F5FrKMn in Pmmm, no. 47 by GGA-PBEsol => formation energy per atom -2.67 eV atom⁻¹
UFe2In in Fm-3m by DFT-LDA => formation energy per atom 0.10 eV atom⁻¹
Ba5LiZn4 in P4/mmm by WC => formation energy per atom -0.02 eV atom⁻¹
ilmenite-type MgSnO3 in R-3 by r²SCAN+rVV10 (remark: doubtful: it includes the strain energy of another functional's geometry) => formation energy per atom -2.46 eV atom⁻¹
Au2Ni in Cmmm, no. 65 by AM05 (remark: doubtful: it includes the strain energy of another functional's geometry) => formation energy per atom 0.13 eV atom⁻¹
F5Fr2Pt in P4/mmm, no. 123 by PET-MAD-S 1.6 (machine-learned potential) => formation energy per atom -2.37 eV atom⁻¹
Pb4S3 in R-3m, no. 166 by GGA-PBEsol => formation energy per atom -0.36 eV atom⁻¹
Ti3NbSi2 in Cmmm by GGA-PBEsol => formation energy per atom -0.72 eV atom⁻¹
VPd7Ge2 in I4/mmm by MACE-MPA-0 (machine-learned potential) => formation energy per atom -0.38 eV atom⁻¹
CCr3N3Nb in P3m1, no. 156 by HSE (remark: doubtful: it includes the strain energy of another functional's geometry) => formation energy per atom -0.04 eV atom⁻¹
GeNiO3 in R-3, no. 148 by r²SCAN => formation energy per atom -1.61 eV atom⁻¹
ordered GeS0.75Te0.25 in C2/c, no. 15 by GGA-PBEsol => formation energy per atom -0.19 eV atom⁻¹